Calculated properties

## Cd2Zn4SeTe5 (space group P3m1), neutral Te vacancy (site 2 of 5), 36-atom cell, from the pure elements
GGA-PBEsol results
formation energy: 3.03 eV

## Sn2Cu3Pd4 (space group C2/m)
SevenNet-l3i5 (machine-learned potential) results
lowest optical phonon frequency at Γ (imaginary shown as negative): 48.97 cm-1

## AlInTe3 (space group Cc)
GGA-PBEsol results
mean atomic volume: 33.1 Å^3/atom

## (010)-oriented NiCoRu2Ge4 surface (space group Cm), 9.3 Å thick film
vdW-DF-cx results
density of electronic states g(E) within roughly 0.2 eV on either side of the Fermi level: 0.584 states/eV per atom